Crystal  Space group  Method  Average linear thermal expansion coefficient at 1000 K [×10⁻⁶ K⁻¹]  Average linear thermal expansion coefficient at 1300 K [×10⁻⁶ K⁻¹]
Cd3ZnSe4  P-43m  r²SCAN+rVV10  5.2  5.2